Computed values

1. Fe(BF4)3 in #176: r2SCAN+U+rVV10 m* of holes parallel to the (001) plane 48 m0, hole effective mass along the c axis 19 m0
2. Zn3InGaO6 in #8: DFT (r2SCAN) first-order pressure coefficient of the electronic gap 16.7 meV/GPa, calculated volume deformation potential of the band gap a_V -2.72 eV, calculated logarithmic volume derivative of the minimum direct bandgap -2.92 eV, bulk modulus under hydrostatic loading 162 GPa